Calculated properties

- clean amorphous InGaZnO4 surface, etch step (*F)2(*O)2(*OH)GaF → the surface without it + GaF3(g) (GaF3 leaving; once the site has reacted with 3 HF), A = 1.16 nm² per surface cell: HSE06-D3(BJ)//r²SCAN+rVV10 (remark: not checked against measurements; one patch of a glass that a learned potential made; other bonds change too) reaction energy (to the separated products) 2.94 eV